{"formula": "bare θ-TaN(0001), ending in Ta", "case": "surface Ta atom (bonded to 3 N, and to 2 O of the adsorbate; level with the adsorbate-free surface's top heavy atom) beside reacted hexafluoroacetylacetone (enol) (split into C5HF6O2 (on Ta) and H (on Ta)), surface concentration Γ = 1.12 nm⁻²", "xc": "PBEsol ΔSCF on r2SCAN+rVV10 geometries", "remark": "its lab check passed, but had no case like this; the surface is metastable, as it has a lower form; other products may be lower", "Ta 4f7/2 core-level shift with respect to the substrate line [eV]": -0.04}